compound  system  theory  remark  result
gas-phase reaction TaCl4(NiPr2) → TaCl4 + NiPr2  -  a collision-limit estimate on PBE0-D3(BJ)  not checked against measurements  upper bound on log10(k∞/s⁻¹) at 200 °C -12.7; upper bound on log10(k∞/s⁻¹) at 300 °C -7.0; upper bound on log10(k∞/s⁻¹) at 400 °C -3.0
the gas-phase reaction CdBr → Cd + Br  -  a collision-limit estimate on PBE0-D3(BJ)  not checked against measurements  upper bound on log10(k∞/s⁻¹) at 200 °C -3.6; upper bound on log10(k∞/s⁻¹) at 300 °C -0.6; upper bound on log10(k∞/s⁻¹) at 400 °C 1.5
gas-phase reaction TaCl4(NHiPr) → TaCl4 + NHiPr  -  a collision-limit estimate on r2SCAN-D4//PBE0-D3(BJ)  not checked against measurements  upper bound on log10(k∞/s⁻¹) at 200 °C -16.2; upper bound on log10(k∞/s⁻¹) at 300 °C -9.9; upper bound on log10(k∞/s⁻¹) at 400 °C -5.5
the gas-phase reaction CF4 → CF3 + F  -  a collision-limit estimate on CCSD(T)//PBE0-D3(BJ)  not checked against measurements  upper bound on log10(k∞/s⁻¹) at 200 °C -41.2; upper bound on log10(k∞/s⁻¹) at 300 °C -30.8; upper bound on log10(k∞/s⁻¹) at 400 °C -23.5
gas-phase reaction GeH3(OH) → GeH2(OH) + H  -  a collision-limit estimate on r2SCAN-D4//PBE0-D3(BJ)  not checked against measurements  upper bound on log10(k∞/s⁻¹) at 200 °C -19.9; upper bound on log10(k∞/s⁻¹) at 300 °C -13.5; upper bound on log10(k∞/s⁻¹) at 400 °C -9.0
gas-phase reaction SiMe2(NH2)2 → SiMe(NH2)2 + Me  -  a collision-limit estimate on r2SCAN-D4//PBE0-D3(BJ)  not checked against measurements  upper bound on log10(k∞/s⁻¹) at 200 °C -20.3; upper bound on log10(k∞/s⁻¹) at 300 °C -13.4; upper bound on log10(k∞/s⁻¹) at 400 °C -8.6
gas-phase reaction FeCpCl(CO)2 → FeCpCl(CO) + CO  -  a collision-limit estimate on CCSD(T)//PBE0-D3(BJ)  not checked against measurements; a ground state's spin is unsure; a large T1 diagnostic  upper bound on log10(k∞/s⁻¹) at 200 °C 4.4; upper bound on log10(k∞/s⁻¹) at 300 °C 7.0; upper bound on log10(k∞/s⁻¹) at 400 °C 8.8
gas-phase reaction RhCp(chd) → RhCp + chd  chd: 1,3-cyclohexadiene  a collision-limit estimate on CCSD(T)//PBE0-D3(BJ)  not checked against measurements  upper bound on log10(k∞/s⁻¹) at 200 °C -19.5; upper bound on log10(k∞/s⁻¹) at 300 °C -12.6; upper bound on log10(k∞/s⁻¹) at 400 °C -7.8
gas-phase reaction InMe3(OH2) → InMe3 + H2O  -  a collision-limit estimate on ωB97M-V//PBE0-D3(BJ)  not checked against measurements  upper bound on log10(k∞/s⁻¹) at 200 °C 12.0; upper bound on log10(k∞/s⁻¹) at 300 °C 12.7
gas-phase reaction NbF5(py) → NbF5 + pyridine  py: pyridine  a collision-limit estimate on ωB97M(2)//PBE0-D3(BJ)  not checked against measurements  upper bound on log10(k∞/s⁻¹) at 200 °C 3.9; upper bound on log10(k∞/s⁻¹) at 300 °C 6.5; upper bound on log10(k∞/s⁻¹) at 400 °C 8.2
gas-phase reaction BMe2(OSiH3) → BMe(OSiH3) + Me  -  a collision-limit estimate on ωB97M(2)//PBE0-D3(BJ)  not checked against measurements  upper bound on log10(k∞/s⁻¹) at 200 °C -29.2; upper bound on log10(k∞/s⁻¹) at 300 °C -20.9; upper bound on log10(k∞/s⁻¹) at 400 °C -15.1
gas-phase reaction Si(OEt)4 → Si(OEt)3 + OEt  -  a collision-limit estimate on PBE0-D3(BJ)  not checked against measurements  upper bound on log10(k∞/s⁻¹) at 200 °C -32.1; upper bound on log10(k∞/s⁻¹) at 300 °C -22.7; upper bound on log10(k∞/s⁻¹) at 400 °C -16.1
gas-phase reaction MoCl5Br → MoCl5 + Br  -  a collision-limit estimate on PBE0-D3(BJ)  not checked against measurements  upper bound on log10(k∞/s⁻¹) at 200 °C 9.5; upper bound on log10(k∞/s⁻¹) at 300 °C 10.8; upper bound on log10(k∞/s⁻¹) at 400 °C 11.7
gas-phase reaction B(NMe2)2 → B(NMe2) + NMe2  -  a collision-limit estimate on CCSD(T)//PBE0-D3(BJ)  not checked against measurements  upper bound on log10(k∞/s⁻¹) at 200 °C -15.6; upper bound on log10(k∞/s⁻¹) at 300 °C -9.6; upper bound on log10(k∞/s⁻¹) at 400 °C -5.4
gas-phase reaction InF3(C2H4) → InF3 + C2H4  -  a collision-limit estimate on ωB97M(2)//PBE0-D3(BJ)  not checked against measurements  upper bound on log10(k∞/s⁻¹) at 200 °C 7.8; upper bound on log10(k∞/s⁻¹) at 300 °C 9.2; upper bound on log10(k∞/s⁻¹) at 400 °C 10.2
gas-phase reaction Zr(OMe)3(OSiMe3) → Zr(OMe)3 + OSiMe3  -  a collision-limit estimate on ωB97M-V//PBE0-D3(BJ)  not checked against measurements  upper bound on log10(k∞/s⁻¹) at 200 °C -40.2; upper bound on log10(k∞/s⁻¹) at 300 °C -29.5; upper bound on log10(k∞/s⁻¹) at 400 °C -22.1
the gas-phase reaction Ir(MeCp)(C2H4)2 → Ir(MeCp)(C2H4) + C2H4  -  a collision-limit estimate on ωB97M(2)//PBE0-D3(BJ)  not checked against measurements  upper bound on log10(k∞/s⁻¹) at 200 °C -4.4; upper bound on log10(k∞/s⁻¹) at 300 °C -0.3; upper bound on log10(k∞/s⁻¹) at 400 °C 2.5
gas-phase reaction ZnCl2(C2H4) → ZnCl2 + C2H4  -  a collision-limit estimate on PBE0-D3(BJ)  not checked against measurements; a ligand is only loosely held  upper bound on log10(k∞/s⁻¹) at 200 °C 12.3; upper bound on log10(k∞/s⁻¹) at 300 °C 13.0
the gas-phase reaction CdI2 → CdI + I  -  a collision-limit estimate on CCSD(T)//PBE0-D3(BJ)  not checked against measurements  upper bound on log10(k∞/s⁻¹) at 200 °C -13.6; upper bound on log10(k∞/s⁻¹) at 300 °C -8.2; upper bound on log10(k∞/s⁻¹) at 400 °C -4.4
gas-phase reaction As(tBu)Cl2 → AsCl2 + tBu  -  a collision-limit estimate on ωB97M(2)//PBE0-D3(BJ)  not checked against measurements  upper bound on log10(k∞/s⁻¹) at 200 °C -7.8; upper bound on log10(k∞/s⁻¹) at 300 °C -3.0; upper bound on log10(k∞/s⁻¹) at 400 °C 0.4
the gas-phase reaction AlCl2(NHMe) → AlCl2 + NHMe  -  a collision-limit estimate on r2SCAN-D4//PBE0-D3(BJ)  not checked against measurements  upper bound on log10(k∞/s⁻¹) at 200 °C -23.7; upper bound on log10(k∞/s⁻¹) at 300 °C -16.3; upper bound on log10(k∞/s⁻¹) at 400 °C -11.1
gas-phase reaction La(NEtMe)3 → La(NEtMe)2 + NEtMe  -  a collision-limit estimate on PBE0-D3(BJ)  not checked against measurements  upper bound on log10(k∞/s⁻¹) at 200 °C -14.8; upper bound on log10(k∞/s⁻¹) at 300 °C -8.7; upper bound on log10(k∞/s⁻¹) at 400 °C -4.4
gas-phase reaction Ti(CF3)(OMe)3 → Ti(CF3)(OMe)2 + OMe  -  a collision-limit estimate on CCSD(T)//PBE0-D3(BJ)  not checked against measurements; a species has a lower, rearranged form  upper bound on log10(k∞/s⁻¹) at 200 °C -26.4; upper bound on log10(k∞/s⁻¹) at 300 °C -18.3; upper bound on log10(k∞/s⁻¹) at 400 °C -12.6
the gas-phase reaction WPhF5 → WF5 + Ph  -  a collision-limit estimate on ωB97M-V//PBE0-D3(BJ)  not checked against measurements  upper bound on log10(k∞/s⁻¹) at 200 °C -5.4; upper bound on log10(k∞/s⁻¹) at 300 °C -1.0; upper bound on log10(k∞/s⁻¹) at 400 °C 2.1